Calculated properties

HSE03 predicts that Nb₂Cr₃Co (space group R3̄m) has a lowest zone-centre optic mode frequency (negative when imaginary) of 155.5 cm⁻¹.
GGA-PBEsol gives Rb2I2BrCl (space group Cm) (+2.25% shear strain between [001] and [010]) a lowest zone-centre optic mode frequency (negative when imaginary) of 22.02 cm⁻¹, a direction-averaged optical dielectric constant of 3.447 and a n_∞ (orientational average) of 1.857.